Simulation summary

Crystal	Symmetry	Method	Remark	Result
Ca3Ni3In	Cmcm	r2SCAN	-	reflectance at 450 nm 53 %; reflectance at 550 nm 55 %; reflectance at 633 nm 56 %; reflectance at 650 nm 57 %
monoclinic ytterbium cobalt silicide Yb5Co4Si14	P21/c	r2SCAN	-	dNN(Co–Si) 2.26 Å; closest Si–Si contact distance 2.33 Å; dNN(Yb–Si) 2.87 Å
Ca3Ni4Sn4	I-43m	r2SCAN	-	heat of formation -0.46 eV atom⁻¹
Sr4Sn3VO12	Fmmm	r2SCAN+U	-	zz component of the V electric-field-gradient tensor in its principal axis system 10.3 ×10²¹ V/m²; EFG asymmetry (V) 0.22; magnitude of e²qQ/h at the V site 12.9 MHz; frequency of the uppermost V NQR line 2.75 MHz
tetragonal lithium gadolinium uranium fluoride LiGdUF8	I-4	r2SCAN+U	-	zz component of the Li electric-field-gradient tensor in its principal axis system 0.121 ×10²¹ V/m²; EFG asymmetry (Li) 0.12; magnitude of e²qQ/h at the Li site 0.117 MHz; frequency of the uppermost Li NQR line 0.059 MHz; zz component of the Gd electric-field-gradient tensor in its principal axis system -1.75 ×10²¹ V/m²; EFG asymmetry (Gd) 0.14
orthorhombic Hf-Co-Al compound HfCoAl3	Pnma	r2SCAN	-	wavelength of the dip in reflectivity 560 nm; reflectance at the dip minimum 44 %
orthorhombic niobium molybdenum germanide NbMo2Ge6	C222	r2SCAN	-	Nb 4d orbital occupancy per atom 4.6; EF-referenced center of mass of the occupied Nb 4d partial DOS -2.84 eV; Mo 4d orbital occupancy per atom 5.5; EF-referenced center of mass of the occupied Mo 4d partial DOS -2.78 eV; Ge 4s orbital occupancy per atom 1.3; EF-referenced center of mass of the occupied Ge 4s partial DOS -9.22 eV
orthorhombic lead mercury neptunium oxide Pb2HgNpO8	Cmmm	r2SCAN	-	electron DOS mass mde 2.7 mₑ; effective density of states in the conduction band at 300 K 1.1e+20 cm^-3; energy offset of the next same-spin conduction band 0.08 eV; mh 14 mₑ; hole DOS effective mass 11 mₑ; effective density of states in the valence band at 300 K 8.9e+20 cm^-3
cubic ruthenium titanium silicide Ru2TiSi	Fm-3m	r2SCAN	-	mean atomic volume 13.2 Å³ per atom
hexagonal InNb4B2As	P-6m2	r2SCAN	-	avg. Bader vol. (Nb) 14.1 Å^3; avg. Bader vol. (In) 24.5 Å^3; avg. Bader vol. (B) 12.7 Å^3; avg. Bader vol. (As) 19.7 Å^3
orthorhombic Au-Zn-In compound AuZnIn2	Amm2	r2SCAN	-	G-modulus 22.3 GPa; Young's modulus 60.3 GPa; Poisson's ratio (μ) 0.35; volumetric mass density 9.83 g/cc; bulk modulus 64.1 GPa; Ranganathan–Ostoja-Starzewski anisotropy index 0.84
C14H13NO7	P21	r2SCAN+rVV10	-	dNN(C–H) 1.08 Å; dNN(C–O) 1.21 Å; dNN(O–N) 1.23 Å; closest C–C contact distance 1.35 Å
orthorhombic rubidium molybdenum oxide Rb3MoO4	Pmn21	HSE06	-	largest magnitude of the magnetisation integrated over one Mo-centred atomic sphere 0.39 μ_B
Ba2RhZn3Ge4	P-4m2	r2SCAN	-	heat of formation -0.44 eV atom⁻¹
monoclinic praseodymium tungsten oxide Pr2W2O9	P21/c	r2SCAN shifted to the HSE06 gap	-	static index of refraction (electronic only) 2.15; high-frequency dielectric constant 4.64; index of refraction at 589 nm 2.21; long-wavelength Δn 0.108; double refraction for 589 nm light 0.125; Abbe no. 29
La6ZnGe	I4/mmm	r2SCAN	elastically unstable	11 component of the elastic stiffness tensor in Voigt notation 54.3 GPa; 12 component of the elastic stiffness tensor in Voigt notation 39.6 GPa; 13 component of the elastic stiffness tensor in Voigt notation 29.2 GPa; 33 component of the elastic stiffness tensor in Voigt notation 51.8 GPa; 44 component of the elastic stiffness tensor in Voigt notation 20.9 GPa; 66 component of the elastic stiffness tensor in Voigt notation -3.7 GPa